Simulation summary

When C₃Hf₅N₃Zr in Cm, no. 8 is calculated with PBE (remark: doubtful: it includes the strain energy of another functional's geometry), the mixing energy relative to Zr₂CN and Hf₂CN in the C2/m structure is 1.589 meV/atom.